Simulation summary

Q: What does r²SCAN with HSE06 band edges give for Cr on Cu's site in Cu2HgSiSe4 (space group Pmn21) (in the growth that favours it most)?
A: The defect formation energy at mid-gap is 1.28 eV.

Q: What does r²SCAN with HSE06 band edges give for a gallium-on-aluminum antisite in chalcopyrite GaAlN2 (in the growth that favours it most)?
A: The defect formation energy at mid-gap is 0.06 eV.

Q: What does r²SCAN with HSE06 band edges give for indium substituting for germanium in Ge5Si11 (space group P1, no. 1) (site 1a at 0.49 0.43 0.69, in the growth that favours it most)?
A: The defect formation energy at mid-gap is 0.88 eV.

Q: What does r²SCAN+rVV10 with HSE06 band edges give for zirconium substituting for lanthanum in intermetallic La3Cu3Bi4 (space group I-43d, no. 220) (in the growth that favours it most)?
A: The defect formation energy at mid-gap is 1.13 eV.